DFT results

We ran r2SCAN+rVV10 on the reaction MeSO3H → CH3SO3* + H* (MeSO3H = methanesulfonic acid) on amorphous Si3N4 with 4.3×10¹⁴ cm⁻² NH2 and 4.3×10¹⁴ cm⁻² NH (1.16 nm² cell) (remark: its edge-sharing tetrahedra may be unusually reactive; one patch of a glass that a learned potential made; the slab has a lower form) and found that its length of the new H-N bond in the product is 1.05 Å. When the reaction SiMe3Cl → C3H8ClSi* + H* (by C-H scission, with the H going to the surface's N; SiMe3Cl = chlorotrimethylsilane) on TiN(100) (clean surface) (1.16 nm² cell) is calculated with r2SCAN+rVV10 (remark: its electronic state is in doubt), the length of the new H-N bond in the product is 1.03 Å.